Calculated properties

Calculations on the (10-10) facet of FeBC (P6$_{3}$mc, #186) (9.4 Å film) with PET-OMat-S (machine-learned potential) (remark: doubtful: the cells may differ in a second way, such as a distortion that only some of them made, so their differences needn't come from the stated change) yield a surface energy of 1.83 J/m2.
With PET-OMat-S (machine-learned potential), we obtain for ZrSc$_{5}$GaTe$_{2}$ (Amm2, #38) a volume of 22.6 Å³/atom.
Calculations on an isolated sheet of rhombohedral tungsten disulfide (4 layers) with r2SCAN+rVV10 (remark: doubtful) yield a mean electron effective mass of 0.30 m_e.
With hybrid DFT (HSE06), we obtain for the (11-20) facet of Cd$_{2}$Hg$_{2}$S$_{3}$Se (P3m1, #156) (10.7 Å film) an electron affinity of 4.10 eV.